HSE03+SOC run on AsNiSb(100) surface [Pmn2₁], slab thickness = 9.3 Å finished: calculated band gap = 0.00 eV
PBEsol+DMFT run on orthorhombic BaS₃V(110) surface, slab thickness = 23.0 Å finished: calculated band gap = 0.00 eV
DFT-HSE06 run on hcp Ca(0001) surface, slab thickness = 9.6 Å finished: calculated band gap = 0.00 eV; vs observed: bulk Ca (phase not stated): band gap = 0 eV (metallic, no gap)
rev-vdW-DF2 run on Ir₂Ti₃Zn₃(101̄0) surface [P6̄2m], slab thickness = 6.0 Å finished: calculated band gap = 0.00 eV
SOGGA run on AlMg₂NaSe₄(100) surface [I4̄2m], slab thickness = 12.6 Å finished: calculated band gap = 1.59 eV
DFT-HSE06 run on Cu₃InSe₄Ti [P4̄3m] finished: calculated band gap = 2.13 eV
TM run on TaTi2Si3 [P2/m], (100) surface, 8.4 Å film finished: calculated band gap = 0.00 eV
DFT-HSE06 run on F₄Fr₂Mg(100) surface [I4/mmm], slab thickness = 4.2 Å finished: calculated band gap = 6.56 eV
rev-vdW-DF2 run on TiPt3S3TeSe4 [Cm] finished: calculated band gap = 0.00 eV
TM run on FePRe [Pnma] finished: calculated band gap = 0.00 eV
DFT-HSE06 run on Cu₃O₄Sr [Cmmm] (remark: doubtful) finished: calculated band gap = 2.65 eV
DFT-HSE06 run on Zr6CN2 [P-31m], (10-10) surface, 14.7 Å film finished: calculated band gap = 0.00 eV